Calculated properties

Compound	Space group	System	Theory	Remark	Result
amorphous In-Ga-Zn oxide (In:Ga:Zn = 2:1:3)	-	O atom (bonded to 2 In and 1 Zn; 3.60 Å from the defect) at interstitial H (charge +1; as a hydroxyl; nearest metals In at 2.5 Å, In at 2.7 Å, In at 2.8 Å, Zn at 2.9 Å and Zn at 3.1 Å)	LAK on r²SCAN geometries	such values missed their lab check; a learned potential made the glass	quadrupole coupling C_Q of ¹⁷O 4.47 MHz
amorphous In-Ga-Zn oxide (In:Ga:Zn = 10:1:1)	-	In atom (bonded to 6 O; 3.55 Å from the defect) at interstitial H (charge -1; as H on metal; nearest metals Ga at 1.6 Å, In at 2.9 Å, In at 3.1 Å, Zn at 3.2 Å and In at 3.3 Å)	HSE06 on r²SCAN geometries	such values missed their lab check, which had only other elements; a learned potential made the glass; the structure isn't a minimum in HSE06; usually not the lowest form at this charge	quadrupole coupling C_Q of ¹¹⁵In -191 MHz
dissociation of adsorbed SiH2I2 into adsorbed SiH2I and I on Co/Si-terminated CoSi(100) with 8.5 preadsorbed Cl atoms per nm²	-	cell cross-section 1.17 nm^2	rev-vdW-DF2	not checked against measurements; the surface itself rearranges; it may split as it lands; the layer rearranges into a higher form than its reference, and a lower one may exist	reaction energy (each species adsorbed separately) 1.18 eV
alpha-aluminum(III) oxide	-	N-on-O substitution next to a Zr-on-Al substitution (N_O–Zr_Al), q = 0	r2SCAN	such values missed their lab check	initial-state O 1s binding-energy shift from the perfect crystal (one atom 2.3 Å from the defect's centre) 0.04 eV; initial-state O 1s binding-energy shift from the perfect crystal (one atom 2.4 Å from the defect's centre) 0.14 eV; initial-state O 1s binding-energy shift from the perfect crystal (mean over 2 atoms 2.5 Å from the defect's centre) 0.33 eV; initial-state O 1s binding-energy shift from the perfect crystal (one atom 2.7 Å from the defect's centre) -0.17 eV; initial-state O 1s binding-energy shift from the perfect crystal (one atom 2.9 Å from the defect's centre) 0.01 eV; initial-state O 1s binding-energy shift from the perfect crystal (one atom 3.0 Å from the defect's centre) -0.08 eV
Co (cobalt metal)	P63/mmc, no. 194	uniaxial strain εzz, z ⊥ (11-20), εxx = εyy = εxy = 0	RPBE	past the first instability in PBEsol	true tensile stress (at 19.5% tensile strain) 22.1 GPa; true tensile stress (at 21% tensile strain) 22.7 GPa; true tensile stress (at 24% tensile strain) 23.7 GPa; true tensile stress (at 25.5% tensile strain) 24.0 GPa; true tensile stress (at 27% tensile strain) 24.5 GPa; true tensile stress (at 28.5% tensile strain) 24.9 GPa
amorphous indium gallium zinc oxide with an atomic ratio of In:Ga:Zn = 5:1:6	-	O atom (bonded to 3 In and 1 Zn; 3.45 Å from the defect) at interstitial H (charge +1; as a hydroxyl; nearest metals In at 2.6 Å, Zn at 2.7 Å, In at 2.8 Å, In at 2.8 Å and Ga at 2.9 Å)	r2SCAN	not checked against measurements; a learned potential made the glass; without the cell's charged background, about 0.2 eV higher per unit of positive charge; with the core hole its sign may differ	initial-state O 1s binding-energy shift (relative to its element's mean in the defect-free film) 0.55 eV; initial-state O 1s binding-energy shift (relative to the same atom without the defect) 0.58 eV
α-quartz SiO2	P3221	Al on Si's site next to interstitial Li, charge +1, spin 1/2, about C1 symmetry, nucleus: O with 2 Si at 1.60 to 1.64 Å, 2.52 Å from the atom with the most spin	HSE06	HSE06, which gave the structure, may spread the hole too far	principal ¹⁷O hyperfine value (smallest in size) 2.48 MHz; principal ¹⁷O hyperfine value (middle in size) 2.70 MHz; principal ¹⁷O hyperfine value (largest in size) -47.3 MHz; core-polarization part of the isotropic ¹⁷O hyperfine coupling 13.7 MHz
O-site N with added H close to the a-Al2O3/a-InGaZnO4 interface	-	a-InGaZnO4 side of interface 1, d = 6.5 Å	HSE06	one site in one model; the passivant doesn't stay bonded at the defect	net spin moment (charge state 0) 0.00 μB
polar orthorhombic zirconium(IV) oxide	-	interstitial Co (Co_i)	HSE06	-	distance from the Co atom to its nearest neighbour, O (charge -2) 1.98 Å
single platinum atom on the (0001) face of osmium	-	-	PBEsol	the same calculation in r2SCAN+rVV10 missed its lab check on metal adatoms	adsorption energy from the free atom (negative if bound) -6.119 eV
the reaction Si3H8* → SiH3SiH2SiH2* + H* on Si-terminated tetragonal MoSi2(112) precovered with 14.5 F per nm²	-	1.24 nm² cell	harmonic transition-state theory on RPBE//rev-vdW-DF2	the surface itself rearranges; the layer rearranges into a lower form than its reference; the layer has a lower arrangement that the search missed; the barrier may be far too high, as the path may not begin at the reactant's lowest pose; counts from the reactant's rearranged layer; the top may be too high, as its layer is in a higher form than the reactant's; may include a further rebuilding of the surface; the reactant is unbound in this method, so this means little	log10 of the forward rate constant in s⁻¹ (200 °C) -11.3; log10 of the forward rate constant in s⁻¹ (300 °C) -7.3; log10 of the forward rate constant in s⁻¹ (400 °C) -4.5
Si(111):H (one H per top-layer Si)	-	reaction Si-H* + Ta(NMe2)5 → Si-Ta(NMe2)4* + HNMe2 (ligand exchange on a hydrogen-ended surface), slab area 1.15 nm² per cell	HSE06-D3(BJ)//r²SCAN+rVV10 with a ωB97M-V cluster correction	not checked against measurements	adsorption energy before reaction (negative if bound) -0.73 eV; reaction energy (from the separated reactants to the separated products) 0.49 eV; reaction energy (from the separated reactants to the adsorbed products, before desorption) 0.01 eV; desorption energy of the gaseous product 0.48 eV
antipolar orthorhombic (Pbca) ZrO2 with Tm on 6.25% of the cation sites and compensating vacancies on 1.56% of the O sites	-	stress-free, one quasi-random Zr30Tm2O63 cell	r²SCAN+rVV10	-	mean Bader charge of Tm 2.20 e; mean Bader charge of Zr 2.69 e; mean Bader charge of O -1.35 e
Ni(CH2CHCH2)2/Al(C2H5)3 thermal ALD of NiAl (Ni(CH2CHCH2)2 dosed first) on Al-terminated NiAl(100)	-	doses: 10 Pa for 2 s then 100 Pa for 10 s, with 5 s purges	a mean-field microkinetic model on r²SCAN+rVV10//rev-vdW-DF2 (worse than guessing on published processes)	this model missed its lab check; growth from the precursor alone may be false; the model has no sink for the precursor's carbon, so any that stays limits growth; no growth of NiAl, with solid C favoured; that may be false, as this functional puts deposition too far uphill; the co-reactant alone keeps depositing its own metal; not yet steady	net Al growth per cycle (200 °C) 0.021 atoms/nm²; net Ni growth per cycle (200 °C) 0.020 atoms/nm²
Pca2_1 HfO2(111) ferroelectric capacitor with V(111) electrodes under short-circuit boundary conditions	-	6 cation planes, electrodes of bcc V strained to the film lattice, abrupt interfaces and one polar domain, P referenced to centrosymmetric cubic fluorite, plane numbering from the interface P points away from	r²SCAN+rVV10	not checked against measurements; an electrode reconstructed	mean cation Bader charge in cation plane 1 2.49 e; mean cation Bader charge in cation plane 2 2.66 e; mean cation Bader charge in cation plane 3 2.66 e; mean cation Bader charge in cation plane 4 2.66 e; mean cation Bader charge in cation plane 5 2.66 e; mean cation Bader charge in cation plane 6 2.37 e
c-boron nitride	-	C-on-B substitution next to interstitial H (C_B–H_i), q = +1, S = 1/2, approximately C_3v symmetry	PBEsol on HSE06 geometries	-	net spin on all the B atoms 0.13 electrons; net spin on all the C atoms 0.41 electrons; net spin on all the H atoms 0.11 electrons; net spin on all the N atoms 0.34 electrons